According to optB86b-vdW, a bilayer of α-In2Se3-type In2S3 (fourfold side down) on α-In2Se3-type In2S3 (fourfold side up) midway between AcBbA BcCaB and AcBbA CaAbC stacking (site letters run upward through the stack, cations lowercase and anions uppercase) (remark: not checked against measurements; a layer's own planes slip at some shifts, so it may keep its form only by symmetry; sensitive to the choice of valence shells) has a stacking energy relative to AcBbA BcCaB of 20.49 meV per unit cell and an interlayer spacing d (between the facing atomic planes) of 3.111 Å.
At the rev-vdW-DF2 with HSE06 band edges level, a Ti_W center in 2H-WSe2 (μ_i = μ_i(pure element) for every species) (remark: not checked against measurements) shows a formation energy with the Fermi level at midgap of -1.21 eV and an equilibrium charge state for a mid-gap Fermi level of -1 e.
According to transition-state theory on rev-vdW-DF2//r2SCAN+rVV10, tris(dimethylamino)silane adsorbed on a full inhibitor layer of aniline (bound by aniline → C6H6N* + ½ H2; 1.9 per nm²) on clean (0001) surface of ruthenium (lateral cell area: 1.57 nm²) (remark: not checked against measurements; with estimated vibrations) has an Arrhenius activation energy for molecular desorption (250 °C) of 0.68 eV, a log10 of the rate coefficient for molecular desorption in s⁻¹ at 150 °C of 10.2, a log10 of the rate coefficient for molecular desorption in s⁻¹ at 250 °C of 11.8 and a log10 of the rate coefficient for molecular desorption in s⁻¹ at 350 °C of 12.8.
According to LAK on r2SCAN geometries, SnO2 (P42/mnm) with Nb on 6.25% of the Sn sites (1.7×10²¹ cm⁻³) (periodic array of neutral dopants, at the undoped r2SCAN lattice, no spin-orbit coupling) (remark: not checked against measurements; dopant states pin the Fermi level, so the carrier count is an estimate) has a doping-induced shift of the lowest majority-spin CBM sublevel of 0.201 eV, a spectral weight of the lowest-energy component of the split conduction band edge E_c for majority-spin electrons of 83 %, a doping-induced shift of the second-lowest majority-spin CBM sublevel of 0.457 eV and a spectral weight of the second-lowest level into which the conduction band edge splits (majority spin) of 9 %.
At the LAK on r2SCAN geometries level, a Zn atom (bonded to 4 O at 1.89 to 2.06 Å) (the higher in coupling of 2 such) in InGaZnO4 in the amorphous phase (pristine, quenched model 4) (remark: such values missed their lab check; a learned potential made the glass) shows a C_Q(⁶⁷Zn) of -17.9 MHz.
At the r2SCAN+rVV10 level, the reaction MoO2Cl2 → MoO2Cl* + Cl* at a full inhibitor layer of 3-hexyne (bound by hexyne → C6H9* + ½ H2; 3.0 per nm²), less one molecule per cell, on bare Pt(111) (1.67 nm² cell) (remark: not checked against measurements; from a constrained structure, not a true saddle) shows an apparent activation energy relative to the separated reactants of -1.38 eV, an energy barrier with respect to the adsorbed state of 0.16 eV and a ΔE_TS, inhibited minus uninhibited surface, each at its best site of 0.21 eV.
At the scalar-relativistic CCSD(T) level, a pair of neutral Se and Ir atoms in vacuum (collision: head-on, energy: CM frame, electronic state: lowest found) (remark: not checked against measurements; lacks spin-orbit coupling, which matters here) shows a turning-point distance for a collision energy of 1 eV of 1.746 Å, a turning-point distance for a collision energy of 3 eV of 1.689 Å, a turning-point distance for a collision energy of 10 eV of 1.564 Å, a turning-point distance for a collision energy of 30 eV of 1.388 Å and a turning-point distance for a collision energy of 100 eV of 1.153 Å.
At the r2SCAN+rVV10 level, the band of the symmetric Ge-H stretch of GeH3 bonded to Si (one mode per cell) at the reacting site after the step GeH4(g) → GeH3* + H* (at the two atoms of one dimer (bare Si and bare Si)) on clean Si0.5Ge0.5(001)-2×1 (lateral cell size 2.5 nm²) (remark: not checked against measurements; this method's intensities are noisy on Si and Ge, and weak ones by twofold or more; the product may have lower forms) shows a per-cell infrared absorption intensity for light polarized normal to the surface of 15 km/mol.
According to RPBE on r2SCAN geometries, an extra Re atom in amorphous Ru50Ta50 (relaxed from the largest voids, mean over sites) (remark: the same calculation in r2SCAN missed its lab check; a learned potential made the glass; single hops understate the barrier to diffusion) has a lowest single-hop migration barrier of 1.37 eV.
According to RPBE, the Σ13 (31-40)[0001] STGB of AlB2-type TiB2 (remark: not checked against measurements) has a work of separation of 5.15 J/m².
According to rev-vdW-DF2, PhEt adsorbed on Mo(321) (PhEt: ethylbenzene) has a minimum bond length from adsorbed-species carbon to surface molybdenum of 2.22 Å, a minimum bond length from adsorbed-species hydrogen to surface molybdenum of 2.11 Å, a largest C-C bond length inside the adsorbate of 1.53 Å and an adsorbate C–H bond length of 1.15 Å.
According to PBEsol on rescaled r2SCAN geometries, a free-standing (10-10) nanofilm (thickness 0.51 nm) of N1 Ta1 (space group No. 187) (Ta-terminated upper face, dissimilar lower face, 4 atomic layers) (remark: a lower magnetic state may have been missed) has an electronic density of states at the Fermi energy, N(E_F) of 0.440 states/(eV atom).